DFT results

Task: estimate the PBEsol on r²SCAN geometries result for an Sn atom inserted into amorphous TaN (relaxed from the largest voids, mean over sites) (remark: the same calculation in r2SCAN missed its lab check; a learned potential made the glass; the glass settled further at some sites; single hops understate the barrier to diffusion).
Answer: minimum migration energy for one hop 2.51 eV and solution energy at the saddle point of the lowest-barrier hop, relative to bulk Sn 4.18 eV

Task: estimate the DFT-r2SCAN result for wurtzite Ga0.75Sc0.25N doped with 4.17% B on the cation sites (stress-free, one quasi-random Ga34Sc12B2N48 cell, lowest unconstrained path found for polarization reversal in 48 formula units) (remark: not checked against measurements).
Answer: barrier height for polarization switching 83.3 meV per formula unit

Q: What does ωB97X-D3(BJ) give for the product-side complex on the gas-phase ligand-exchange pathway from TiBr4 + AlI3 to TiBr3I + AlBrI2 (singlet)?
A: The Ti-Br bond length (bond that breaks during the reaction) is 2.60 angstrom, the Mayer bond order for the titanium–bromine bond that undergoes cleavage in the reaction is 0.65, the Al-I bond length (bond that breaks during the reaction) is 4.38 angstrom, the Mayer bond order for the aluminum–iodine bond that undergoes cleavage in the reaction is 0.00, the r_Ti–I (bond formed during the reaction) is 2.47 angstrom and the Mayer bond order (MBO) of the Ti–I bond created during the reaction is 1.50.

Q: What does optB88-vdW//rev-vdW-DF2 give for the conversion of surface-bound MoF5 and AlH3 into surface-bound AlH3F and MoF4 on Mo(110) (remark: the same calculation in rev-vdW-DF2 missed its lab check; a reactant or product has no intact minimum; further bonds break past the saddle)?
A: The transition-state energy relative to the separately adsorbed reactants is 0.72 eV.

Task: estimate the optB88-vdW//rev-vdW-DF2 result for the reaction Si2Cl6(g) → 1/2 Si(s) + 3/2 SiCl4(g) (remark: not checked against measurements).
Answer: reaction energy without zero-point or thermal corrections -0.07 eV, reaction Gibbs energy at 200 °C with all gaseous species at partial pressures of 1 bar -0.33 eV, reaction Gibbs energy at 300 °C with all gaseous species at partial pressures of 1 bar -0.38 eV and reaction Gibbs energy at 400 °C with all gaseous species at partial pressures of 1 bar -0.42 eV

Task: estimate the DFT-r2SCAN result for monoclinic (P21/c) HfO2 where Y and Ce occupy 12.5% and 6.25% of the cation sites and compensating vacancies occupy 3.12% of the O sites (stress-free, one quasi-random Hf26Y4Ce2O62 cell).
Answer: mean static dielectric constant at fixed strain 18.4, smallest principal static relative permittivity, strain-clamped 16.5, middle principal static relative permittivity at fixed strain 18.4 and largest principal static dielectric constant at fixed strain 20.3

Q: What does HSE06 on r²SCAN+rVV10 geometries give for the polar Pca2₁ phase of Hf0.5Zr0.5O2 with 3.12 cat.% Te (stress-free, one quasi-random Zr16Hf15TeO64 cell, uniform polarization reversal with the polar and spacer layers swapping roles) (remark: another path to the same state is lower)?
A: The computed band gap Eg (at the transition state) is 4.54 eV.

Task: estimate the PBEsol at r²SCAN's lattice result for N on O's site in HfZrO4 [Pc] (polar orthorhombic phase, Hf and Zr in alternate (001) planes, charge +3, at a 3-fold site of O, C1 symmetry, local vibrational mode: the highest of 2, mainly a stretch of O-N) (remark: its lab check passed, but had no case like this; the structure may be metastable in r2SCAN).
Answer: harmonic vibrational frequency 934 cm-1

Task: estimate the LAK with a full core hole on r²SCAN geometries result for an O atom (neighbours Ga at 1.92 Å (which has 5 O), Zn at 1.97 Å (4 O), Zn at 2.06 Å (5 O), In at 2.18 Å (5 O)) in amorphous-phase InGaZnO4 (defect-free, quenched sample 8, 1 eV broadening, energy scale calibrated to ZnO's measured peak) (remark: not checked against measurements; a learned potential made the glass).
Answer: O K-edge XANES peak height (absolute cross section, peak 1 of 4) 1.21 Mb, maximum cross-section σ_max of O K-edge absorption peak 2 of 4 0.55 Mb, peak absorption cross section σ_peak at the oxygen K edge (3rd peak out of 4) 0.58 Mb and cross section at the 4th of 4 maxima in the O K-edge XANES 0.41 Mb

Task: estimate the HSE06 ΔSCF on r²SCAN+rVV10 geometries result for a Ga atom (bonded to 3 C, and to O of the surface) of intact adsorbed GaMe3 on α-cristobalite SiO2(101) with 2.4 OSiMe3 and 2.4 OH per nm² (coverage 0.61 per nm²) (remark: its lab check passed, but had no case like this; one of several forms of this termination; its calibration, in a metal, may not carry over).
Answer: Ga 2p3/2 core-level binding energy (CLBE, from the surface's pre-adsorption vacuum level, aligned to one measured peak) 1121.27 eV

Q: What does transition-state theory with Eckart tunneling on ωB97M-V//ωB97X-D3(BJ) give for the gas-phase ligand exchange Pt(MeCp)(CH3)3 + AlI3 → Pt(MeCp)(CH3)2I + Al(CH3)I2 (remark: not checked against measurements)?
A: The log₁₀ of the rate coefficient in cm³ molecule⁻¹ s⁻¹ at 100 °C in the high-pressure limit is -23.6, the log₁₀ of the rate coefficient in cm³ molecule⁻¹ s⁻¹ at 200 °C in the high-pressure limit is -22.2, the log₁₀ of the rate coefficient in cm³ molecule⁻¹ s⁻¹ at 300 °C in the high-pressure limit is -21.2 and the log₁₀ of the rate coefficient in cm³ molecule⁻¹ s⁻¹ at 400 °C in the high-pressure limit is -20.5.

Task: estimate the HSE06 on r²SCAN geometries result for an H atom (neighbours Ga at 1.75 Å (which has 4 O), Ga at 1.87 Å (4 O); nearest O at 2.56 and 2.60 Å) at an O vacancy holding one H (charge 0; as H on metal; the missing O was bonded to 2 In and 1 Ga; nearest metals Ga at 1.6 Å, In at 1.8 Å, In at 3.2 Å, Ga at 3.2 Å and Zn at 3.5 Å) in amorphous In-Ga-Zn oxide (In:Ga:Zn = 2:1:2) (remark: a learned potential made the glass; this form is never the stable one in HSE06).
Answer: atomic s spin population ρs in the PAW sphere 0.026 electrons

Q: What does DFT-r2SCAN give for antipolar orthorhombic (Pbca) HfO2 with Gd on 6.25% of the cation sites and compensating vacancies on 1.56% of the O sites (stress-free, one quasi-random Hf30Gd2O63 cell) (remark: not checked against measurements)?
A: The pseudocubic short-axis length is 5.043 angstrom, the bpc (apc ≤ bpc ≤ cpc) is 5.090 angstrom and the long-axis lattice parameter of the pseudocubic cell is 5.249 angstrom.

Task: estimate the HSE06+D3(BJ)//r²SCAN+rVV10 result for Mo_6 cluster supported on a MoS2 monolayer (lowest form found, unreacted with the surface) (remark: the same calculation in r2SCAN+rVV10 missed its lab check; rests on an intact structure that is metastable against reacting with the surface).
Answer: fragmentation energy into adsorbed clusters of 4 and 2 atoms 4.14 eV

Q: What does DFT-r2SCAN give for R3m-structured InGaZnO4 with 7.7×10²⁰ Ge atoms per cubic centimeter in place of 6.25% of its Ga atoms (crystal with Ga and Zn in separate layers, periodic array of neutral dopants, at the undoped r2SCAN lattice) (remark: not checked against measurements)?
A: The average linear lattice expansion if the cell were free to relax is 0.095 %, the eigenstrain along the c axis is -0.015 %, the lattice strain ε⊥c for an unconstrained cell is 0.150 %, the ratio of linear lattice strain to dopant concentration, ε/N is 1.24 Å^3 and the computed lattice-strain component of ΔEg upon doping is -0.008 eV.

Q: What does r²SCAN+rVV10 give for a surface Cu atom (bonded to 9 Cu, and to N of the adsorbate; 0.2 Å above the adsorbate-free surface's top heavy atom) beside intact adsorbed pyridine on bare Cu(111) (coverage 1.14 per nm²)?
A: The shortest Cu-Cu bond distance is 2.54 angstrom, the largest bonded Cu–Cu distance is 2.61 angstrom and the surface–adsorbate Cu–N bond length is 2.06 angstrom.

Task: estimate the r²SCAN+rVV10 result for initially bare Al(111), after adsorbing 14.5 S per nm² (0.83 nm² cell) (remark: a rebuilt layer, which a real surface needn't reach).
Answer: number of broken back bonds per cell 51

Q: What does PBEsol (partly with r²SCAN force constants) + T-matrix and Boltzmann transport give for a Ga(C) center in 4H-SiC [P63mc] (4H polytype, hexagonal (h) C site, charge +1, 2 unpaired electrons, no free-carrier scattering, 1e20 defects/cm³) (remark: the same calculation in r2SCAN missed its lab check on dopants that give free carriers; the defect's scattering is probably a little low; leaves out scattering by the defect's spin or reorientation; from a small supercell, whose images affect the defect strongly; sensitive to a small gap between the defect's levels)?
A: The in-plane (⊥ c) lattice thermal conductivity at 300 K is 128 W m⁻¹ K⁻¹ and the lattice contribution to the thermal conductivity in the c direction at 300 K is 117 W m⁻¹ K⁻¹.

Q: What does r²SCAN+rVV10 give for Hf on As's site in monoclinic As2Se3 [P21/c] (on the 4e site with 3 Se neighbours at a mean 2.42 Å)?
A: The nearest-neighbour Hf–Se distance, charge state -3 is 2.50 angstrom and the displacement of Hf from the lattice site in charge state -3 is 0.81 angstrom.

Q: What does ωB97X-D3(BJ) give for gaseous AlHI2⁺ (doublet, cation of: hydridodiiodoaluminium)?
A: The harmonic vibrational frequency of mode 1 of 6 (ascending order) is 110 cm-1, the harmonic vibrational frequency of mode 2 of 6 (ascending order) is 304 cm-1, the harmonic vibrational frequency of mode 3 of 6 (ascending order) is 389 cm-1, the harmonic vibrational frequency of mode 4 of 6 (ascending order) is 404 cm-1, the harmonic vibrational frequency of mode 5 of 6 (ascending order) is 470 cm-1 and the harmonic vibrational frequency of mode 6 of 6 (ascending order) is 2100 cm-1.

Task: estimate the r²SCAN+rVV10 result for the reaction Cl* + H* → HCl(g) (recombinative desorption) at neighbouring atoms of two dimers in one row (Si-Cl and Si-H) on otherwise H-covered Si(001)-2×1, with one As atom just under the site (2.36 nm² cell) (remark: this method missed its lab check on barriers).
Answer: activation energy barrier (Ea) 2.05 eV, barrier for the back reaction of the adsorbed products 0.11 eV and effective energy barrier including the desorption step (largest climb from any state to any later state) 2.18 eV

Q: What does rev-vdW-DF2 give for Ti(cyclo[CCHCHCHCHCH])(C6H6) adsorbed on N/Ti-terminated TiN(100) (remark: this method missed its lab check)?
A: The formation energy relative to Ti(s), CH4(g) and H2(g) is 11.47 eV.

Task: estimate the ωB97M(2)//PBE0-D3(BJ) result for the gas-phase reaction Si(NMe2)3(OEt) → SiH(NMe2)3 + MeCHO (remark: not checked against measurements).
Answer: 298 K reaction enthalpy 180.7 kJ mol⁻¹

Task: estimate the r²SCAN + a Boltzmann size-effect model result for CaCu2Si2 [I4/mmm] ((100) top surface, current along [010], single crystal with fully diffuse surfaces) (remark: not checked against measurements; its bulk resistivity comes from a calculation that missed its lab check).
Answer: electrical resistivity as a 5 nm thin film at 295 K 22.9 μΩ·cm, electrical resistivity as a 10 nm thin film at 295 K 16.5 μΩ·cm and electrical resistivity as a 20 nm thin film at 295 K 12.9 μΩ·cm

Q: What does r²SCAN+rVV10 give for the reaction Si-N + H2 → Si-H + H-N of one molecule with one Si-N bond in amorphous hydrogenated silicon nitride (SiN:H) with 20 atomic percent hydrogen (simulation cell Si44N62H26) (at one 1.71 Å bond picked as typical, with the attacked Si bonded to 4 N, and the leaving N to 3 Si at angles of 111° and 131° to the bond) (remark: barely checked against measurements; the glass is a bond-switching model; other bonds change too; probably about 0.2 eV too low, to judge by coupled cluster on molecules; the highest of 2 saddles; the attacked bond doesn't fully break)?
A: The energy of the transition state with respect to the separated reactants (free molecule and glass) is 2.44 eV and the reaction barrier measured from the molecule's most stable state beside the bond is 2.04 eV.

Task: estimate the DD-PBE0 on r²SCAN geometries result for an extra Tl atom in organosilicate glass (SiCOH) with two methyl groups to three Si (charge +1, mean over cells) (remark: not checked against measurements; the glass is a bond-switching model).
Answer: effective migration barrier over 10 Å, measured from the lowest site 0.81 eV

Task: estimate the r²SCAN ΔSCF result for an In atom (neighbours O at 2.05, 2.06, 2.08 and 2.09 Å; nearest metal In at 3.29 Å; 2.22 Å from the defect) at an O vacancy (charge +2; the missing O was bonded to 3 In and 1 Ga; nearest metals In at 2.2 Å, Ga at 2.3 Å, In at 2.5 Å, In at 2.6 Å and Ga at 3.8 Å) in amorphous In-Ga-O with In:Ga = 1:1 (remark: not checked against measurements; a learned potential made the glass; without the cell's charged background, about 0.2 eV higher per unit of positive charge).
Answer: ΔBE(In 3d) relative to the In mean in the defect-free film 0.88 eV

Task: estimate the RPBE + harmonic transition-state theory on rescaled r²SCAN geometries and vibrations result for F interstitial migration in TiSi [Pnma] (in the slowest direction, along [001]) (remark: not checked against measurements; most of the impurity would be trapped at vacancies, so a measured diffusivity would be lower).
Answer: log10 of the diffusion coefficient in m²/s at 100 °C -24.7, log10 of the diffusion coefficient in m²/s at 400 °C -16.4, log10 of the diffusion coefficient in m²/s at 800 °C -12.6, diffusion activation energy Q (from the slope of the Arrhenius plot at 400 °C) 1.38 eV and base-10 logarithm of the Arrhenius prefactor for diffusion in m²/s at 400 °C -6.1

Q: What does B3LYP-D4/C-PCM give for the fourth transition state in the aqueous cleavage of the Ge-O bond of GeF3-OSiH3 (a cluster model of SiGe's oxide) by HCl (3 further explicit waters, etchant at 1 mol/L, its parts already together, associative path; at this point: H transfer)?
A: The d(Ge–O) for the bond to the leaving group is 2.072 angstrom and the magnitude of the unstable-mode frequency is 509 cm-1.

Task: estimate the binary-encounter-Bethe (BEB) theory on Hartree-Fock orbitals with an ωB97M-V threshold result for gaseous CHCl (name: chloromethylene) (remark: not checked against measurements; a ground state's spin is unsure).
Answer: total ionization cross section at an incident electron energy of 10 eV 0.0293 Å², total ionization cross section at an incident electron energy of 12 eV 0.311 Å², total ionization cross section at an incident electron energy of 15 eV 0.815 Å², total ionization cross section at an incident electron energy of 20 eV 2.05 Å², total ionization cross section at an incident electron energy of 30 eV 3.80 Å² and total ionization cross section at an incident electron energy of 50 eV 5.21 Å²

Task: estimate the DFT-PBEsol result for wurtzite AlN with Mg on 8.33% of the cation sites and Zr on 8.33% of the cation sites ((0001) film at +3% biaxial strain, one quasi-random Al40Mg4Zr4N48 cell, single domain) (remark: the same calculation in r2SCAN+rVV10 missed its lab check).
Answer: out-of-plane d33,f of a substrate-clamped film 15.81 pm/V

Task: estimate the r²SCAN+rVV10//rev-vdW-DF2 result for OH surface species on a Mo5Si3(110) slab with silicon termination (remark: the same calculation in rev-vdW-DF2 missed its lab check).
Answer: formation energy relative to H2O(g) and H2(g) -1.08 eV